Simulation summary

Q: What does SevenNet-l3i5 (machine-learned potential) give for rhombohedral ordered Hg0.5Zn0.5Se0.5Te0.25S0.25 (R3m, No. 160)?
A: The Voigt–Reuss–Hill shear modulus is 15.24 GPa, the E_VRH is 41.06 GPa, the c11 is 66.34 GPa, the c12 is 35.06 GPa, the c13 is 29.62 GPa and the c33 is 81.13 GPa.